Computed values

formula	system	functional	remark	result
amorphous HfO2 with 6.7 OH per nm²	reaction [C5H7O2]* + Hf(OtBu)4 → OtBu* + [C5H7O2]Hf(OtBu)3* (Hf(OtBu)4 = tetrakis(tert-butoxo)hafnium) at a full inhibitor layer of acetylacetone (enol) (bound by Hacac + OH* → C5H7O2* + H2O; 3.3 per nm²), 1.19 nm² cell, gas at 10 Pa	transition-state theory on optB88-vdW//r2SCAN+rVV10	not checked against measurements; a higher saddle may lie on the way; a product has no bond to the surface, and might desorb; an unconfirmed saddle; crowded by its periodic images; one patch of a glass that a learned potential made; with estimated vibrations	log10(net TOF / s⁻¹) at 150 °C, without competing reactions -33.7; log10(net TOF / s⁻¹) at 250 °C, without competing reactions -28.8; log10(net TOF / s⁻¹) at 350 °C, without competing reactions -25.5
clean (110) surface of tungsten	reaction [C5H14NSi]* + SiH2(NEt2)2 → NEt2* + [C5H14NSi]SiH2(NEt2)* (SiH2(NEt2)2 = bis(diethylamino)silane) at a full inhibitor layer of (dimethylamino)trimethylsilane (bound by SiMe3(NMe2) → SiC5H14N* + ½ H2; 2.0 per nm²), in-plane cell area 1.48 nm², pressure of the gas 10 Pa	transition-state theory on r2SCAN+rVV10	not checked against measurements; from a constrained structure, not a true saddle; the final products' energy is unknown; with estimated vibrations	log10(net TOF / s⁻¹) at 150 °C, without competing reactions -44.6; log10(net TOF / s⁻¹) at 250 °C, without competing reactions -36.8; log10(net TOF / s⁻¹) at 350 °C, without competing reactions -31.5
amorphous Si3N4 with 4.3×10¹⁴ cm⁻² NH2 and 4.3×10¹⁴ cm⁻² NH	reaction N-H* + IMe → N* and (IMe·H)* (IMe = 1,3-dimethylimidazol-2-ylidene), in-plane cell area 1.16 nm², pressure of the gas 10 Pa	transition-state theory on rev-vdW-DF2//r2SCAN+rVV10	this method missed its lab check on sticking probabilities; its edge-sharing tetrahedra may be unusually reactive; one patch of a glass that a learned potential made; the product can fall back, so it assumes a further step that takes 1 s; the slab has a lower form	log10(net TOF / s⁻¹) at 150 °C, without competing reactions -8.3; log10(net TOF / s⁻¹) at 250 °C, without competing reactions -9.3; log10(net TOF / s⁻¹) at 350 °C, without competing reactions -10.0; log10(net TOF / s⁻¹) at 450 °C, without competing reactions -10.5
bare TiN(100)	reaction Ru(PhEt)(Et-chd) → Ru(PhEt)* + Et-chd* (Ru(PhEt)(Et-chd) = (1-ethyl-1,4-cyclohexadiene)(ethylbenzene)ruthenium), 1.16 nm² cell, gas at 10 Pa	transition-state theory on r2SCAN+rVV10	this method missed its lab check on sticking probabilities; a by-product's leaving isn't counted; a lower path may exist; a lower, reacted state exists; crowded by its periodic images; other bonds change too; the saddle may be that of another motion	log10(net TOF / s⁻¹) at 150 °C, without competing reactions -3.4; log10(net TOF / s⁻¹) at 250 °C, without competing reactions -2.8; log10(net TOF / s⁻¹) at 350 °C, without competing reactions -2.5; log10(net TOF / s⁻¹) at 450 °C, without competing reactions -2.3
SiOCH model surface of methylated a-SiO2 (2.8 Si-CH3/nm², 1.4 OH/nm²)	reaction BuCHCH2 → C6H12(CH3)* (in which the surface's Si-C bond parts, with what it took from the surface in brackets; BuCHCH2 = 1-hexene), in-plane cell area 1.45 nm², pressure of the gas 10 Pa	transition-state theory on rev-vdW-DF2//r2SCAN+rVV10	this method missed its lab check on sticking probabilities; one patch of a glass that a learned potential made; the slab may have a lower form; with estimated vibrations	log10(net TOF / s⁻¹) at 150 °C, without competing reactions -35.4; log10(net TOF / s⁻¹) at 250 °C, without competing reactions -28.9; log10(net TOF / s⁻¹) at 350 °C, without competing reactions -24.4; log10(net TOF / s⁻¹) at 450 °C, without competing reactions -21.2
a-Al2O3 with a surface OH coverage of 7.2 per nm²	reaction [C2H5O]* + Mo(PhEt)2 → [C2H5O]Mo(PhEt)* + PhEt (Mo(PhEt)2 = bis(ethylbenzene)molybdenum) at a full inhibitor layer of ethanol (bound by EtOH + OH* → C2H5O* + H2O; 5.4 per nm²), less one molecule per cell,, in-plane cell area 1.11 nm², pressure of the gas 10 Pa	transition-state theory on r2SCAN+rVV10	not checked against measurements; crowded by its periodic images; from a constrained structure, not a true saddle; one patch of a glass that a learned potential made; the separated products may be too high; the slab has a lower form; the top may be a constrained point on the way into the layer; with estimated vibrations	log10(net TOF / s⁻¹) at 150 °C, without competing reactions -27.9; log10(net TOF / s⁻¹) at 250 °C, without competing reactions -23.0; log10(net TOF / s⁻¹) at 350 °C, without competing reactions -19.7
clean (0001) surface of ruthenium	reaction Ru(dmbd)(CO)3 → C9H9O3Ru* + H* (by C-H scission; Ru(dmbd)(CO)3 = tricarbonyl(2,3-dimethylbutadiene)ruthenium) at a full inhibitor layer of acetylacetone (enol) (bound by Hacac → C5H7O2* + ½ H2; 2.5 per nm²), less one molecule per cell,, in-plane cell area 1.57 nm², pressure of the gas 10 Pa	transition-state theory on r2SCAN+rVV10	not checked against measurements; assumes that the H is carried off; the inhibitors move aside, over an unknown barrier; with estimated vibrations	log10(net TOF / s⁻¹) at 150 °C, without competing reactions 4.0; log10(net TOF / s⁻¹) at 250 °C, without competing reactions 3.1; log10(net TOF / s⁻¹) at 350 °C, without competing reactions 2.2